First-principles data

compound, symmetry, method, bulk modulus B [GPa]
tetragonal Sn2Ag3Pd5, No. 87, r2SCAN meta-GGA, 136